free-standing (100) slab of tetragonal (P42/nmc) Hf0.5Zr0.5O2 with 4 cation layers, clean slab, Hf and Zr on alternating planes, indexed to a 3.6 × 3.6 × 5.2 Å bulk cell by one-shot HSE06 on r2SCAN+rVV10 orbitals and geometries (remark: not checked against measurements; the film left that phase as it relaxed, and what it became depends on the search) => excess energy per surface area (mean of both faces, relative to the crystal) 1.096 J/m², energy relative to the bulk monoclinic (P21/c) phase 759.9 meV per cation
a free-standing (110) film of 6 cation layers cut from tetragonal (P42/nmc) ZrO2, indexed on a 3.6 × 3.6 × 5.2 Å cell, with 1 HCl taken up on each face per 26 Å² cell by r2SCAN on r2SCAN+rVV10 geometries (remark: not checked against measurements; the film left that phase as it relaxed, and what it became depends on the search) => excess energy per surface area (mean of both faces, relative to the crystal and free HCl at 0 K) 0.267 J/m², energy relative to the bulk monoclinic (P21/c) phase and free HCl at 0 K 153.2 meV per cation, energy change from the bare film (per HCl taken up, negative if favorable) -2.654 eV
free-standing (101)-oriented film of polar orthorhombic HfO2 (Pmn21, 6 cation layers thick), positive termination with F⁻ attached, negative termination with O substituted by F, 1 of each per 26 Å² in-plane cell, indices in the 3.4 × 5.1 × 3.8 Å basis by HSE06 on r2SCAN+rVV10 geometries (remark: not checked against measurements; includes the effect of the field from its faces' net charge; it may have no barrier to the lower form; only metastable) => excess energy per surface area (mean of both faces, relative to the crystal and free HF and H2O at 0 K) 1.145 J/m², energy relative to the bulk monoclinic (P21/c) phase and free HF and H2O at 0 K 446.9 meV per cation